Simulation summary

We ran r2SCAN+rVV10//rev-vdW-DF2 on CO loss from Ir(CH2CHCH2)(CO)3* to give Ir(CH2CHCH2)(CO)2* and CO* on Ir(111) with a pre-existing adlayer of 5.6 CO per nm² (1.61 nm² of surface per periodic cell) (remark: the same calculation in rev-vdW-DF2 missed its lab check on clean surfaces' barriers; the barrier may be far too high, as the path may not begin at the reactant's lowest pose) and found that its Ea,app (from the gas-phase reactant) is -3.08 eV. When the CH3CH2I* → CH2CH2I* + H* step on the (0001) facet of Ru precovered with 0.6 p-cymene per nm² (1.59 nm² cell, cymene: p-cymene) is calculated with RPBE//rev-vdW-DF2 (remark: any barrier to entering the layer is left out; the saddle is mainly another motion than the bond's breaking; a reactant or product has no intact minimum; further bonds break past the saddle), the Ea,app (from the gas-phase reactant) is -0.09 eV. When the reaction MoCp2Cl2* → MoCpCl2* + (Cp)* on Mo(110) precovered with 3.4 C2H5 per nm² (1.75 nm² of surface per periodic cell) is calculated with RPBE//rev-vdW-DF2 (remark: any barrier to entering the layer is left out; only an estimate, as no saddle converged), the Ea,app (from the gas-phase reactant) is 0.57 eV. We ran RPBE//rev-vdW-DF2 on the reaction Rh(C2H4)2(acac)* → Rh(C2H4)2* + acac* on Rh(111) precovered with 5.7 NH per nm² (1.57 nm² cell, acac: acetylacetonate) (remark: the barrier may be far too high, as the path may not begin at the reactant's lowest pose; any barrier to entering the layer is left out) and found that its Ea,app (from the gas-phase reactant) is 3.06 eV. We ran rev-vdW-DF2 on MoO2Cl2* → MoO2Cl* + Cl* over Si-terminated tetragonal MoSi2(112) in the presence of 4.0 N(CH3)2 per nm² (1.24 nm² of surface per periodic cell) (remark: this method missed its lab check on clean surfaces' barriers; the saddle has no imaginary mode on a rigid slab; the surface itself rearranges; any barrier to entering the layer is left out) and found that its Ea,app (from the gas-phase reactant) is -2.46 eV.